Computed values

| Crystal | Space group | Theory | Mean distance from the Co site to its 12 nearest neighbours [Å] |
|---|---|---|---|
| MnFe<sub>4</sub>Pt<sub>2</sub>Co<sub>3</sub> | Pm | GGA-PBE | 2.606 |
| CoCu<sub>2</sub>Al | P2/m | GGA-PBE | 2.596 |